PBEsol on HSE06 geometries run on wurtzite gallium nitride in P6₃mc, B–Be defect pair (B_Ga–Beᵢ), charge +1, spin 1/2, about Cs symmetry, nucleus: Ga with 4 N at 1.93 to 2.08 Å, 2.5 Å from the atom with the most spin, mean of 2 alike (remark: this charge is never the stable one; the isotropic part lacks core polarization) finished: ⁶⁹Ga isotropic hyperfine coupling = -33.0 MHz, Ga-69 dipolar hyperfine constant A_dip (A∥ = A_iso + 2A_dip) = 9.43 MHz
r2SCAN on HSE06 geometries run on zinc-blende GaP in F-43m, Ru on Ga's site, charge -1, spin 1, about C3v symmetry, nucleus: Ga with 4 P at 2.37 to 2.38 Å, 3.84 Å from the atom with the most spin, mean of 3 alike (remark: the ground state is unsure; the isotropic part lacks core polarization; in a test radical the isotropic part was over 25% off the all-electron value) finished: ⁶⁹Ga isotropic hyperfine coupling = 64.0 MHz, Ga-69 dipolar hyperfine constant A_dip (A∥ = A_iso + 2A_dip) = 2.37 MHz
DD-PBE0 on HSE06 geometries run on InGaZnO₄ (IGZO) in P2/m, W–vacancy defect pair (W_In–Va_In), Ga and Zn ordered in rows, charge -1, spin 1/2, on the In site with 6 O at a mean 2.19 Å and the In site with 6 O at a mean 2.19 Å, about C1 symmetry, nucleus: Ga with 5 O at 1.87 to 2.17 Å, 3.57 Å from the atom with the most spin (remark: sensitive to the k-mesh; the isotropic part lacks core polarization) finished: ⁶⁹Ga isotropic hyperfine coupling = 60.2 MHz, Ga-69 dipolar hyperfine constant A_dip (A∥ = A_iso + 2A_dip) = 2.62 MHz
DD-PBE0 on HSE06 geometries run on β-gallium oxide, Be–Fe defect pair (Be_Ga–Fe_Ga), charge -1, spin 5/2, on the Ga site with 4 O at a mean 1.84 Å and the Ga site with 6 O at a mean 2.00 Å, about C1 symmetry, nucleus: Ga with 6 O at 1.92 to 2.18 Å, 2.94 Å from the atom with the most spin (remark: the isotropic part lacks core polarization) finished: ⁶⁹Ga isotropic hyperfine coupling = 5.07 MHz, Ga-69 dipolar hyperfine constant A_dip (A∥ = A_iso + 2A_dip) = 0.75 MHz
DFT-HSE06 run on zinc-blende GaAs in F-43m, Ga on As's site next to a vacancy of As, charge +2, spin 1/2, about Cs symmetry, nucleus: Ga with 4 Ga at 2.35 to 2.46 Å, part of the defect and with the most spin (remark: probably depends on the cell's size; the isotropic part lacks core polarization) finished: ⁶⁹Ga isotropic hyperfine coupling = -102 MHz, Ga-69 dipolar hyperfine constant A_dip (A∥ = A_iso + 2A_dip) = 78.9 MHz
PBEsol on HSE06 geometries run on HfZrO₄ (HZO) in Pc, Ga–vacancy defect pair (Ga_Hf–Va_O), polar orthorhombic phase, Hf and Zr in alternate (001) planes, charge +2, spin 1/2, on the O site with 2 Hf and 1 Zr at a mean 2.11 Å, about C1 symmetry, nucleus: Ga with 5 O at 1.88 to 2.12 Å, part of the defect, 2.01 Å from the atom with the most spin (remark: the isotropic part lacks core polarization) finished: ⁶⁹Ga isotropic hyperfine coupling = -65.7 MHz, Ga-69 dipolar hyperfine constant A_dip (A∥ = A_iso + 2A_dip) = -0.91 MHz
DFT-HSE06 run on monoclinic zirconia in P2₁/c, Ga–Si defect pair (Ga_Zr–Si_Zr), charge 0, spin 1/2, about C1 symmetry, nucleus: Ga with 6 O at 1.92 to 2.10 Å, part of the defect, 4.93 Å from the atom with the most spin (remark: a lower, rearranged state exists; the isotropic part lacks core polarization) finished: ⁶⁹Ga isotropic hyperfine coupling = 0.23 MHz, Ga-69 dipolar hyperfine constant A_dip (A∥ = A_iso + 2A_dip) = 0.25 MHz
DFT-HSE06 run on B1 magnesium oxide, B–Ga defect pair (B_Mg–Ga_Mg), charge +1, spin 1/2, about Cs symmetry, nucleus: Ga with 6 O at 1.96 to 2.13 Å, part of the defect, 3.47 Å from the atom with the most spin (remark: this charge is never the stable one; the isotropic part lacks core polarization) finished: ⁶⁹Ga isotropic hyperfine coupling = 4.91 MHz, Ga-69 dipolar hyperfine constant A_dip (A∥ = A_iso + 2A_dip) = 0.25 MHz
DD-PBE0 on HSE06 geometries run on argutite (germanium dioxide), Al–Ga defect pair (Al_Ge–Ga_Ge), charge -1, spin 1/2, about Cs symmetry, nucleus: Ga with 6 O at 1.89 to 2.05 Å, part of the defect, 2.05 Å from the atom with the most spin (remark: the isotropic part lacks core polarization) finished: ⁶⁹Ga isotropic hyperfine coupling = -37.5 MHz, Ga-69 dipolar hyperfine constant A_dip (A∥ = A_iso + 2A_dip) = -0.62 MHz